[PBE0-D3(BJ)//ωB97X-D3(BJ)] gas-phase dissociative ionization e⁻ + ZrCl2(OiPr) → ZrCl2⁺ + OiPr + 2 e⁻ (remark: not checked against measurements): thermochemical threshold energy at 0 K = 12.41 eV
[r2SCAN on HSE06 geometries] wurtzite GaN (#186), point defect V_Ga, charge -1, spin 1, about Cs symmetry, nucleus: Ga with 4 N at 1.92 to 1.95 Å, 1.92 Å from the atom with the most spin, mean of 4 alike: quadrupole coupling eQVzz/h of ⁶⁹Ga = 11.8 MHz, net spin on the atom (in its Voronoi cell) = -0.006 electrons
[transition-state theory on r2SCAN+rVV10] clean tungsten (110) surface, Mo(CO)6 adsorbed on a full inhibitor layer of thiophene (bound by thiophene → C4H4S*; 2.7 per nm²), less one molecule per cell,, 1.48 nm² supercell (remark: not checked against measurements; with estimated vibrations): Arrhenius activation energy of molecular desorption (250 °C) = 0.50 eV, log10 of the prefactor of molecular desorption in s⁻¹ (250 °C) = 16.4, log10 of the rate constant of molecular desorption in s⁻¹ (150 °C) = 10.4, log10 of the rate constant of molecular desorption in s⁻¹ (250 °C) = 11.6, log10 of the rate constant of molecular desorption in s⁻¹ (350 °C) = 12.3
[DLPNO-CCSD(T)/CBS//B3LYP-D4 plus ωB97M-V/SMD solvation with no outer waters] solution equilibrium [Sc(H2O)7]^3+ + HO2^- <=> [Sc(HO2)(H2O)5]^2+ + 2 H2O with water as the solvent, ligand, in any protonation state: peroxide (remark: the same calculation in ωB97M-V/SMD missed its lab check; the method's mean absolute error on like measurements is 9.5 log units): log10 of the binding constant at 25 °C = 24.9
[RPBE//r2SCAN+rVV10] hydroxylated anatase TiO2(001) with 4.7 terminal OH/nm² after adsorption of 6.2 HF/nm², reaction HF(g) → HF(surface, split or whole), 1.28 nm² surface cell (remark: not checked against measurements; a rebuilt layer, which a real surface needn't reach): mean reaction energy (from zero up to this coverage) = -0.66 eV, mean reaction energy (from 4.7 per nm² up to this coverage) = -0.47 eV
[r²SCAN] amorphous InGaZnO4, Ga atom (with a share of the trapped electrons; neighbours O at 1.87, 1.89 and 1.96 Å; nearest metal In at 2.63 Å; 1.69 Å from the defect) at an O vacancy (charge 0; the missing O was bonded to 2 In and 1 Ga; nearest metals Ga at 1.7 Å, In at 1.9 Å, In at 2.7 Å, In at 3.5 Å and In at 3.6 Å) (remark: such values missed their lab check; a learned potential made the glass): quadrupole coupling C_Q of ⁷¹Ga = 18.6 MHz, field-gradient asymmetry η = 0.29
[optB88-vdW//rev-vdW-DF2] the reaction CH2CH(C)O* → CHCH(C)O* + H* on Rh(211) (remark: the same calculation in rev-vdW-DF2 missed its lab check): activation barrier from the adsorbed reactant = 1.05 eV
[harmonic transition-state theory on optB88-vdW//rev-vdW-DF2] SiCl3CH2CHCH2* → SiCl2CH2CHCH2* + Cl* step on the Si-terminated IrSi(011) slab (axes b < a < c) (remark: the same calculation in rev-vdW-DF2 missed its lab check on barriers): log10 of the forward rate constant in s⁻¹ (200 °C) = 1.7, log10 of the forward rate constant in s⁻¹ (300 °C) = 3.6, log10 of the forward rate constant in s⁻¹ (400 °C) = 4.8, log10 of the backward rate constant in s⁻¹ (300 °C, per site at unit coverages) = -9.4, log10 of the reaction probability per collision from the gas (300 °C) = -4.8
[HSE06 on r2SCAN geometries] 4H-SiC (P63mc) with Ga on 6.25% of the C sites (3.0×10²¹ cm⁻³), periodic array of neutral dopants, site beside 4 Si (hexagonal), at the undoped r2SCAN lattice, site symmetry 3m, no spin-orbit coupling (remark: not checked against measurements; another form is close in energy, and other methods may prefer it; the valence band edge is ill-defined): computed mean energy of the majority-spin Ga p level in the gap (above the valence band edge) = 0.62 eV, computed bottom of the majority-spin Ga p level in the gap (above the valence band edge) = 0.44 eV, computed top of the majority-spin Ga p level in the gap (above the valence band edge) = 0.77 eV, filling of the majority-spin Ga p level in the gap = 100 %, share on Ga of the majority-spin Ga p level in the gap = 33 %
[r2SCAN+rVV10//rev-vdW-DF2] reaction Ti(CH3NCH2)(N(CH3)2)* → Ti(N(CH3)2)* + CH3NCH2* on N/Ti-terminated TiN(100) (remark: the same calculation in rev-vdW-DF2 missed its lab check; the top lies below the separated reactants or products): activation barrier from the adsorbed reactant = 2.22 eV
[r²SCAN] V_O–N complex near the a-Al2O3/bixbyite In2O3(001) interface, 1.9 Å from interface 1 on the amorphous Al2O3 side (remark: one site in one model; shallow levels aren't counted): stable charge with the Fermi level at the VBM of bixbyite In2O3 = 3 e, stable charge with the Fermi level at the CBM of bixbyite In2O3 = 0.00 e
[r2SCAN ΔSCF on r2SCAN+rVV10 geometries] α-cristobalite SiO2(101) with 4.9 single silanols per nm², C atom (in a molecule with no bond to the surface; bonded to 2 H, C and S) of intact adsorbed BuSH, coverage 0.61 per nm² (remark: not checked against measurements): core-level C 1s binding-energy shift (relative to C bonded to 2 H, C and S in gaseous BuSH) = -0.29 eV, initial-state part of the C 1s shift (relative to C bonded to 2 H, C and S in gaseous BuSH) = 0.45 eV, final-state (screening) part of the C 1s shift (relative to C bonded to 2 H, C and S in gaseous BuSH) = -0.74 eV
[optB88-vdW//rev-vdW-DF2] the reaction SiHI2* → SiHI* + I* on Si-terminated tetragonal MoSi2(112) (remark: not checked against measurements): reaction energy (each species adsorbed separately) = -0.42 eV
[CCSD(T)//ωB97X-D3(BJ)] metathesis reaction AlH(CH3)2 + SiH2I2 → AlH(CH3)I + SiH2ICH3 in the gas phase (remark: not checked against measurements; its basis overbinds saddles with such heavy atoms, so the barrier is probably too low): activation enthalpy at 298 K (from separated reactants, singlet path) = 76.2 kJ/mol
[PBEsol (partly with r2SCAN force constants) + T-matrix and Boltzmann transport] zinc blende BN, point defect Cl_N, charge state +1, 1 unpaired electron, free-carrier scattering neglected (remark: the same calculation in r2SCAN missed its lab check on dopants that give free carriers; the defect's scattering is probably a little low; leaves out scattering by the defect's spin or reorientation; rough, as a distortion around the defect is nearly unstable; rough, as it relaxed to another structure than r2SCAN's; that move may be an artifact of one k-point): lattice thermal conductivity at 300 K (1e17 defects/cm³) = 865 W/(m K), lattice thermal conductivity at 300 K (1e18 defects/cm³) = 835 W/(m K), lattice thermal conductivity at 300 K (1e19 defects/cm³) = 681 W/(m K), lattice thermal conductivity at 300 K (1e20 defects/cm³) = 321 W/(m K), lattice thermal conductivity at 300 K (1e21 defects/cm³) = 86.5 W/(m K)
[r²SCAN] N at the coincidence interface of Rh(111) with bcc Ta(110), most stable interstitial site, one solute atom per 0.75 nm², matched at 6:5 surface cells, rotated by 19.5°, Ta strained by -0.4% and -2.4% (remark: not checked against measurements; an idealized interface, with no sites tried inside the Ta): segregation energy from an interstitial site in bulk Rh (negative if bound) = -3.54 eV